r2SCAN+rVV10 gives YSiTe3 (P-31m) a CBM effective mass of 0.49 m_0. r2SCAN+U gives NiZrF6 (R-3) a CBM effective mass of 30.00 m_0. r2SCAN+rVV10 predicts that Cs3Al2P3 (P2_1/m) has a CBM effective mass of 0.51 m_0. DFT (r2SCAN) gives ZnPO3F (P-1) a CBM effective mass of 0.54 m_0. r2SCAN+rVV10 predicts that NiAu2(CN)8·8H2O (P-1) has a CBM effective mass of 2.10 m_0. DFT (r2SCAN) predicts that perovskite-type copper(II) tantalate (Pmmm) has a CBM effective mass of 1.30 m_0. r2SCAN+rVV10 gives Rb3NaTl2Cl6 (C2/m) a CBM effective mass of 0.66 m_0. r2SCAN+rVV10 predicts that C5H9NO2 (P2_12_12_1) has a CBM effective mass of 5.60 m_0. r2SCAN+rVV10 predicts that KNaNpBr6 (P-31c) has a CBM effective mass of 36.00 m_0. r2SCAN+U predicts that beta-oxovanadium(IV) sulfate (Pnma) has a CBM effective mass of 1.70 m_0. DFT (r2SCAN) predicts that perovskite caesium calcium fluoride has a CBM effective mass of 0.46 m_0. r2SCAN+rVV10 predicts that BaTe2 (C2/c) has a CBM effective mass of 0.15 m_0. r2SCAN+rVV10 gives Rb2Hg2Te2S (C2/m) a CBM effective mass of 0.29 m_0. r2SCAN+U+rVV10 predicts that CsKMnI4 (P2_1/m) has a CBM effective mass of 19.00 m_0. r2SCAN+U gives vanadium(IV) oxyfluoride (P1) a CBM effective mass of 1.90 m_0. r2SCAN+U+rVV10 gives Ni(NO3)2·2H2O (P2_1/c) a CBM effective mass of 6.50 m_0. r2SCAN+rVV10 predicts that C11H8BrNO3 (P-1) has a CBM effective mass of 8.10 m_0. DFT (r2SCAN) predicts that Hg2CdF6 (P4_2/mnm) has a CBM effective mass of 0.41 m_0. r2SCAN+rVV10 predicts that C6H16I2N2Pt (C2/c) has a CBM effective mass of 1.40 m_0. r2SCAN+U predicts that CaLa2FeO6 (P-1) has a CBM effective mass of 2.50 m_0. r2SCAN+rVV10 predicts that C9H11ClN6O2 (P2_1) has a CBM effective mass of 4.50 m_0. r2SCAN+rVV10 gives In2HfF6 (C2/m) a CBM effective mass of 1.50 m_0. r2SCAN+U predicts that titanous fluoride (C2/c) has a CBM effective mass of 2.60 m_0. DFT (r2SCAN) gives FeP4 (C2/c) a CBM effective mass of 0.83 m_0. r2SCAN+rVV10 gives Y2Te3 (C2/m) a CBM effective mass of 0.34 m_0. r2SCAN+rVV10 predicts that KNaAuSb (Amm2) has a CBM effective mass of 0.24 m_0. r2SCAN+U predicts that Ca2YMoO6 (P2_1/c) has a CBM effective mass of 1.20 m_0. r2SCAN+rVV10 gives CrSAt (Pmmn) a CBM effective mass of 0.78 m_0. DFT (r2SCAN) gives CaLa2O4 (Pnma) a CBM effective mass of 1.30 m_0. DFT (r2SCAN) predicts that ZnInF5 (C2/c) has a CBM effective mass of 0.46 m_0. r2SCAN+rVV10 predicts that Na2LiAsSe4 (I-4) has a CBM effective mass of 0.72 m_0. r2SCAN+rVV10 predicts that VSbSe4 (C2/m) has a CBM effective mass of 0.53 m_0.